Calculated properties

We ran DD-RSH-CAM on neutral interstitial O in Be2SeTe (P-4m2) (32-atom supercell) and found that its calculated widest gap near the Fermi level is 2.590 eV and its calculated gap between filled and empty levels is 2.590 eV.

We ran r2SCAN on a neutral vacant Zn site (site 8 of 8) in Zn8S3Se4Te (Pm) (32-atom supercell) and found that its mean outward shift of the defect site's first shell of neighbours is -0.107 Å and its largest shift of a host atom is 0.142 Å.

When F replacing B in Co2B (dicobalt boride) (I4/mcm) (1 out of 8) is calculated with HSE06 (remark: doubtful: the cells may be in different spin or electronic states, so their differences needn't come from the stated change), the substitution energy is -0.56 eV.

When Sn replacing Sb (site 4 of 5) in Al3Ga3PSb5 (Pmm2) (1 out of 10) is calculated with HSE06 (remark: doubtful), the net spin moment of the cell is 0.250 μB and the largest spin moment on one atom is 0.056 μB.

When Ta3C2N (Ama2) is calculated with r2SCAN, the volume is 11.9 Å³ per atom.

We ran PET-OMat-S+D3(BJ) (machine-learned potential) on InSc2YN4 (P2/m) and found that its bulk modulus is 184 GPa.

We ran WC on Pt replacing Pd in Pd3Te8 (R-3) (1 out of 9) and found that its density of states within about 0.4 eV of the Fermi level is 0.521 states/eV per atom.

We ran r2SCAN on the (110) surface of Zr3Fe2Ir (P4/mmm) (9.0 Å film) and found that its surface energy is 1.81 J/m².

We ran r2SCAN on CuAg12Au3 (P4/mmm) (remark: doubtful) and found that its density of states within about 0.4 eV of the Fermi level is 0.278 states/eV per atom.

We ran PBEsol on Al2ZnNi3 (P4/mmm) and found that its volume is 11.6 Å³ per atom.

When a neutral vacant La site (site 2 of 2) in La2GeMoO8 (I-4) (24-atom supercell) is calculated with r2SCANh, the calculated widest gap near the Fermi level is 2.236 eV, the calculated gap between filled and empty levels is 0.359 eV, the net spin moment of the cell is 3 μB and the largest spin moment on one atom is 0.649 μB.

We ran PET-OMat-S (machine-learned potential) on a neutral vacant Mo site (next to 12 Fe, 3 Mo and 1 W) in Fe8Mo3W (P3m1) (36-site supercell, all Δμ = 0 relative to the elemental phases) and found that its formation energy is 3.19 eV.

We ran r2SCAN+SOC on the (11-20) surface of Mg4Pt2GaSi (P-6m2) (10.8 Å film) and found that its work function is 4.28 eV.

We ran mBEEF on neutral interstitial C in RhIr2Nb (P4/mmm) (32-atom supercell) and found that its density of states within about 0.4 eV of the Fermi level is 0.433 states/eV per atom.

When the (11-20) face of CaGeO3 (calcium metagermanate) (R-3) (t_film = 10.3 Å) is calculated with vdW-DF3-opt2, the ionization potential is 6.42 eV.

We ran r2SCAN on Cu replacing Co (site 1 of 2) in Co3B2O6 kotoite (1 out of 12) (remark: not the ground state) and found that its substitution energy is 0.80 eV.

When a (100) film of MgSnN2 (about 9 Å thick ({10-10} on the underlying hexagonal axes), with Pb for the outermost Sn) is calculated with MGGAC, the ionization potential is 4.92 eV.

When Sc replacing Zr (6-fold site) in FeZr10Sb5 (C2) (1 out of 20) is calculated with r2SCAN (remark: doubtful: it includes the strain energy of another functional's geometry), the substitution energy is -0.07 eV.

When Ni replacing Cu in Sn4CuCo (P4/mmm) (1 out of 4) is calculated with HSE06, the substitution energy is -0.88 eV.

We ran PBEsol on CaY2ZrP4 (P2/m) and found that its density of states within about 0.4 eV of the Fermi level is 0.178 states/eV per atom.

When Ta replacing Sc (next to 3 Al, 4 Cu, 1 Ir and 6 Sc) in AlCu2IrSc4 (R-3m) (1 out of 16) is calculated with r2SCAN+SOC, the density of states within about 0.4 eV of the Fermi level is 0.560 states/eV per atom.

We ran r2SCAN+SOC on the (001) surface of TiTaGe (I4/mmm) (14.1 Å film) and found that its work function is 3.61 eV.

When Sr replacing Ba in RuBa2LiO6 (Fm-3m) (1 out of 8) is calculated with r2SCAN, the lattice constant a is 8.030 Å, the mean distance from the doped site to its 12 nearest neighbours is 2.805 Å and the change in volume per atom is -1.153 %.

When Al3ScCu4Sr4N4 (I4mm) is calculated with r2SCAN, the volume is 17.8 Å³ per atom.